Calculated properties

A neutral Zn antisite on the Al site in CaZnAl (#12) (36-atom host supercell) was studied in HSE06, where its DOS within ~0.4 eV of E$_F$ equals 0.384 states/eV per atom.
A neutral vacant Ta site in ZrTaC$_2$ (#166) (32-atom host supercell) was studied in PBEsol, where its DOS within ~0.4 eV of E$_F$ equals 0.250 states/eV per atom.
A neutral vacant Mo site (8-fold site) in Ti$_2$Mo$_4$Si$_5$ (#15) (44-atom host supercell) was studied in r2SCAN+SOC, where its DOS within ~0.4 eV of E$_F$ equals 0.549 states/eV per atom.
A Ge-on-Si substitution in La$_2$InSi$_2$ (#127) (sublattice concentration 1/12) was studied in HSE06, where its DOS within ~0.4 eV of E$_F$ equals 0.364 states/eV per atom.
Zr$_6$V$_5$BiC$_2$ (#160) (intermediate pair) was studied in TM (remark: doubtful: the cells may differ in a second way, such as a distortion that only some of them made, so their differences needn't come from the stated change), where its DOS within ~0.4 eV of E$_F$ equals 1.103 states/eV per atom.
ZrTiSe$_4$ (#10) was studied in rev-vdW-DF2, where its DOS within ~0.4 eV of E$_F$ equals 0.272 states/eV per atom.
Zr$_2$Ti$_3$NbN$_6$ (#6) was studied in r2SCAN+rVV10, where its DOS within ~0.4 eV of E$_F$ equals 0.386 states/eV per atom.
A Lu-on-Mo substitution in vanadyl molybdate (#85) (sublattice concentration 1/4) was studied in r2SCAN (remark: doubtful: the average over energy may be far from the value at the Fermi level itself, and can even change the other way), where its DOS within ~0.4 eV of E$_F$ equals 0.161 states/eV per atom.
A Ga-on-Au substitution in WPt$_6$Au (#123) (sublattice concentration 1/4) was studied in r2SCAN, where its DOS within ~0.4 eV of E$_F$ equals 0.614 states/eV per atom.
CaYAuGe (F-43m) was studied in AM05, where its DOS within ~0.4 eV of E$_F$ equals 0.363 states/eV per atom.
Within r2SCAN, a neutral vacant Pt site (4-fold site) in Y$_2$Pt$_3$CuGe$_4$ (#115) (30-atom host supercell) is found to have a DOS within ~0.4 eV of E$_F$ of 0.401 states/eV per atom.
Within r2SCAN, a neutral Zr antisite on the Mg site in MgZr$_3$Ti$_2$ (#123) (24-atom host supercell) is found to have a DOS within ~0.4 eV of E$_F$ of 1.191 states/eV per atom.
Fe substituting for Ni in Zr3CoNiSi3 (Amm2) (1 in 6) was studied in r2SCAN, where its DOS within ~0.4 eV of E$_F$ equals 0.677 states/eV per atom.
Within r2SCAN, a neutral La antisite on the Cu site in LaY$_2$Cu$_2$Al$_7$ (#12) (36-atom host supercell) is found to have a DOS within ~0.4 eV of E$_F$ of 0.404 states/eV per atom.
Within HSEsol, CaZn$_{11}$ (#141) is found to have a DOS within ~0.4 eV of E$_F$ of 0.164 states/eV per atom.
Within N12, a Ni-on-Zn substitution in Hf$_4$ZnInN$_2$ (#187) (sublattice concentration 1/4) is found to have a DOS within ~0.4 eV of E$_F$ of 0.391 states/eV per atom.
Within r2SCAN+D3(BJ), YbAgO2 (R-3m) is found to have a DOS within ~0.4 eV of E$_F$ of 2.179 states/eV per atom.
Within r2SCAN-L, CaPt$_2$GaSi (#67) is found to have a DOS within ~0.4 eV of E$_F$ of 0.523 states/eV per atom.
Within PBEsol, a neutral Ga antisite on the Si site in Sc$_3$NiGa$_3$Si$_2$ (#157) (27-atom host supercell) is found to have a DOS within ~0.4 eV of E$_F$ of 0.425 states/eV per atom.
CoCrO4 (Cmcm) was studied in PBEsol, where its DOS within ~0.4 eV of E$_F$ equals 0.504 states/eV per atom, its spin polarization near E$_F$ equals 24.18 % and its largest local magnetic moment (spin contribution) equals 0.380 μB.
A neutral Pt antisite on the As site in YPt$_5$As (#123) (28-atom host supercell) was studied in r2SCAN+D3(BJ)+SOC, where its DOS within ~0.4 eV of E$_F$ equals 0.401 states/eV per atom.
Within r2SCAN, a Bi-on-Ge substitution (site 1 of 3) in La$_2$Cu$_4$Ge$_3$As (#99) (sublattice concentration 1/9) is found to have a DOS within ~0.4 eV of E$_F$ of 0.270 states/eV per atom.
Within revTPSS, a Ti-on-Sc substitution in Sc$_4$MoAl$_3$ (#139) (dopant: Ti, 25%) is found to have a DOS within ~0.4 eV of E$_F$ of 0.492 states/eV per atom.
Ti$_4$GaC$_2$Se (#187) was studied in r2SCAN, where its DOS within ~0.4 eV of E$_F$ equals 0.321 states/eV per atom.
Within HSE06, a Cs-on-Ba substitution in BaAg$_3$In$_4$ (#123) (sublattice concentration 1/4) is found to have a DOS within ~0.4 eV of E$_F$ of 0.381 states/eV per atom.
A neutral Ba antisite on the Al site in BaMnAl$_3$ (#221) (40-atom host supercell) was studied in PBEsol (remark: doubtful), where its DOS within ~0.4 eV of E$_F$ equals 0.418 states/eV per atom.
ThZn$_4$ (#139) was studied in N12, where its DOS within ~0.4 eV of E$_F$ equals 0.598 states/eV per atom.
A Hf-on-Al substitution (12-fold site) in ε-Fe$_5$Al$_8$ (sublattice concentration 1/16) was studied in PBEsol, where its DOS within ~0.4 eV of E$_F$ equals 0.649 states/eV per atom, its spin polarization near E$_F$ equals -45.97 %, its net spin magnetization integrated over the cell equals 13.69 μB and its largest local magnetic moment (spin contribution) equals 1.762 μB.
Ge2Si5C5Sn2 (R3m) was studied in r2SCAN+SOC, where its DOS within ~0.4 eV of E$_F$ equals 0.122 states/eV per atom.
Within LDA, Zr2Ni2P3 (P-1) is found to have a DOS within ~0.4 eV of E$_F$ of 0.459 states/eV per atom.
A neutral native Te interstitial in Zr$_3$SnTe$_8$ (#186) (24-atom host supercell) was studied in PBEsol, where its DOS within ~0.4 eV of E$_F$ equals 0.399 states/eV per atom.
Within OFR2, a neutral Se antisite on the S site (site 3 of 3) in Hf$_5$S$_3$Se$_5$Te$_2$ (#156) (45-atom host supercell) is found to have a DOS within ~0.4 eV of E$_F$ of 0.215 states/eV per atom.